Computed values

Calculations on Zn3Hg2STe4 in R3m with r2SCAN meta-GGA yield a minimum optical phonon frequency ω_min at the Γ point (imaginary modes negative) of 16.37 1/cm.
Calculations on Cd2Hg2ZnSe5 in I-4m2 with Stillinger-Weber (force field) yield a minimum optical phonon frequency ω_min at the Γ point (imaginary modes negative) of 41.55 1/cm.
Calculations on BaPbTe2 in P4/mmm with vdW-DF-C09 yield a minimum optical phonon frequency ω_min at the Γ point (imaginary modes negative) of -41.43 1/cm.
Calculations on Zn3Sn3S4Se2 in C2/m with PET-MAD-S 1.6 (machine-learned potential) yield a minimum optical phonon frequency ω_min at the Γ point (imaginary modes negative) of -71.42 1/cm.